Simulation summary

According to r²SCAN, ordered Zn<sub>0.5</sub>Hg<sub>0.5</sub>Se<sub>0.5</sub>Te<sub>0.5</sub> (P3m1) (+3% biaxial strain in the (001) plane) has an out-of-plane strain ε<sub>⊥</sub> for the (001) orientation of -1.917 %. At the r²SCAN level, Cu2ScAlSe4 (I-42m) (+1% biaxial strain in the (001) plane) shows an out-of-plane strain ε<sub>⊥</sub> for the (001) orientation of -1.447 %. According to r²SCAN, Au<sub>2</sub>Cu<sub>2</sub>SnSb (I4mm) (-1% biaxial strain in the (001) plane) has an out-of-plane strain ε<sub>⊥</sub> for the (001) orientation of 1.413 %. At the r²SCAN level, TiPt<sub>6</sub>Pd (P4/mmm) (-1% biaxial strain in the (001) plane) shows an out-of-plane strain ε<sub>⊥</sub> for the (001) orientation of 1.214 %. At the HSE06 level, BaGaAlSe<sub>4</sub> (P4/nbm) (+0.75% biaxial strain in the (001) plane) shows an out-of-plane strain ε<sub>⊥</sub> for the (001) orientation of -0.261 %. At the r²SCAN level, ordered Sc<sub>0.5</sub>Ga<sub>0.25</sub>Al<sub>0.25</sub>N (I-4) (+1.6% biaxial strain in the (001) plane) shows an out-of-plane strain ε<sub>⊥</sub> for the (001) orientation of -2.649 %. According to r²SCAN, Si3GeSn2 (I-4m2) (+2% biaxial strain in the (001) plane) has an out-of-plane strain ε<sub>⊥</sub> for the (001) orientation of -1.596 %. According to r²SCAN, Ge<sub>5</sub>C<sub>3</sub> (Cm) (+2% biaxial strain in the (001) plane) (remark: doubtful: two programs disagree under PBEsol) has an out-of-plane strain ε<sub>⊥</sub> for the (001) orientation of -1.247 %. According to r²SCAN, Ti<sub>2</sub>CuPd<sub>5</sub> (I4/mmm) (-3.6% biaxial strain in the (001) plane) has an out-of-plane strain ε<sub>⊥</sub> for the (001) orientation of 3.995 %. At the HSE06 level, chalcopyrite zinc tin nitride (+0.5% biaxial strain in the (001) plane) shows an out-of-plane strain ε<sub>⊥</sub> for the (001) orientation of -0.583 %. At the r²SCAN level, TaNi (P4/nmm) (-0.75% biaxial strain in the (001) plane) shows an out-of-plane strain ε<sub>⊥</sub> for the (001) orientation of 0.821 %. According to r²SCAN, Zr<sub>2</sub>CuAs<sub>4</sub> (P-4m2) (-0.75% biaxial strain in the (001) plane) has an out-of-plane strain ε<sub>⊥</sub> for the (001) orientation of 1.004 %.